DFT results

According to PBEsol, MgSiO3 in C2/m has a me* of 0.39 mₑ.